the (110) cubic CdSe surface (F-43m, No. 216) (film thickness 8.8 Å) was studied in revPBE (remark: doubtful: it includes the strain energy of another functional's geometry), where its E_surf equals 0.19 J m⁻². The point defect Pb_Ga in GaIn2P2As (P3m1, No. 156) (substituted fraction x = 1/4) was studied in PET-OMAD-S+D3(BJ) (machine-learned potential), where its substitution energy equals 1.42 eV. The (11-20) surface of ZrMoN2 (P-6m2) (8.8 Å film) was studied in DFT (PBEsol), where its average DOS within approximately ±0.2 eV of the Fermi level equals 0.493 states/eV per atom. The (100) surface of scandium tantalum oxide (ScTaO4) (Cmmm, No. 65) (film thickness 10.1 Å) was studied in DFT (PBE), where its theoretical minimum direct band gap equals 0.400 eV.